low-density amorphous InGaZnO₄ (5.24 g/cm³), Ga atom (bonded to 5 O; 2.04 Å from the defect) at an O vacancy holding one H (charge +1; as H on metal; the missing O was bonded to 2 In and 1 Ga; nearest metals In at 2.0 Å, Ga at 2.0 Å, In at 2.1 Å, Ga at 3.0 Å and In at 3.5 Å) by HSE06 on r²SCAN geometries (remark: such values missed their lab check; a learned potential made the glass; the sign means little, as η is near 1) => ⁷¹Ga quadrupolar coupling constant C_Q -11.0 MHz
non-crystalline Ga₂O₃, Ga atom (bonded to 5 O at 1.86 to 2.06 Å), pristine structure from quench run 2 by r2SCAN meta-GGA (remark: such values missed their lab check; a learned potential made the glass) => ⁷¹Ga quadrupolar coupling constant C_Q 7.0 MHz, quadrupolar asymmetry parameter η_Q 0.31